At the HSEsol level, the (100) surface of Ga3NP2 in I-4m2 (3.6 Å film) shows a fraction of incident light absorbed by the unsupported film at 589 nm of 0.361 % and a fraction of incident light absorbed by the unsupported film at 193 nm of 10.49 %.
At the HSEsol level, a (11-20) slab of Ga2AlB2As5 in R3m (film thickness 3.7 Å) shows a theoretical smallest valence-to-conduction band gap at the same k-point of 2.177 eV.
At the r²SCAN+rVV10 level, TiVMoCo in P4mm shows a near-Fermi-level density of states (DOS, window half-width ≈ 0.4 eV) of 0.922 states/eV per atom.
At the r2SCAN meta-GGA level, PdAuSn4 in P4/mmm shows an a-axis length of 4.657 Å and a c-axis length of 6.635 Å.
According to SevenNet-0 (machine-learned potential), MoRh4Pt4 in I4/mmm has an elastic stiffness coefficient c44 of 92.26 GPa, a Poisson's ratio (Hill) of 0.383, a v_L (polycrystal) of 4.515 km s⁻¹, a transverse wave speed c_T in a polycrystalline solid of 1.966 km s⁻¹ and a Debye temperature from elastic constants of 267.7 K.
According to HSE06 hybrid DFT, In4Al4As3Sb5 in Cm has a theoretical largest energy gap near the Fermi level of 0.890 eV and a theoretical energy of the lowest unoccupied state relative to the highest occupied state of 0.890 eV.
According to r2SCAN meta-GGA, Sc4ZrAg in P4/mmm has a near-Fermi-level density of states (DOS, window half-width ≈ 0.2 eV) of 1.406 states/eV per atom.
At the optPBE-vdW level, a thin film exposing the (010) face of Ge3O4 (about 12 Å thick, with sulfur in place of the outermost oxygen) shows a valence band maximum below the vacuum level of 5.03 eV.
At the r²SCAN+rVV10 level, a (1 1 0) slab of Cr8Co in I4/mmm (film thickness 11.9 Å) (remark: doubtful: it includes the strain energy of another functional's geometry) shows a specific surface energy of 3.10 J/m2.
At the HSE06 hybrid DFT level, indium on the cadmium site (site 7 of 8) in Cd8SSe7 in P3m1 (1 in every 24 substituted) shows a theoretical largest energy gap near the Fermi level of 1.035 eV and a theoretical energy of the lowest unoccupied state relative to the highest occupied state of 0.000 eV.
At the r2SCAN meta-GGA level, a neutral Zr vacancy in ZrNi4P2 in P42/mnm (28-atom cell, from the pure elements) shows a ΔE_f of 3.59 eV.
According to DFT (PBEsol), V substituting for Pt in PtS in P42/mmc (1 in 16) has an energy of substitution of 0.47 eV.
According to DFT (PBEsol), a (1 0 0) slab of NiSi in Pmmn (film thickness 4.4 Å) (remark: doubtful) has a workfunction of 4.74 eV. Experiment gives NiSi (Pnma) a work function of 4.84 eV (approximate value).
At the HSE06+D3(BJ) level, HfSn2PtSe8 in P3m1 shows a theoretical largest energy gap near the Fermi level of 0.619 eV and a theoretical energy of the lowest unoccupied state relative to the highest occupied state of 0.619 eV.
According to DFT (PBEsol), a neutral missing silicon atom (site 1 of 8) in SiGe in R3m (48-atom host supercell) has a theoretical energy of the lowest unoccupied state relative to the highest occupied state of 0.000 eV.
At the rVV10 level, a two-dimensional crystal of GaS2 in P-1 (1-layer) shows a formation energy from the elements of -0.47 eV per atom.